compound, case, method, remark, "coverage-induced shift of the transition-state energy from its clean-surface value, both relative to the gas phase [eV]"
reaction Mo((CH3)3CN)2(N(CH3)2)2* → Mo((CH3)3CN)2(N(CH3)2)* + N(CH3)2* on Mo(110) precovered with 24.0 B per nm², 1.75 nm² cell, r2SCAN+rVV10//rev-vdW-DF2, the same calculation in rev-vdW-DF2 missed its lab check on clean surfaces' barriers; the search may have missed a lower arrangement of the layer; it binds differently on the clean surface, 0.94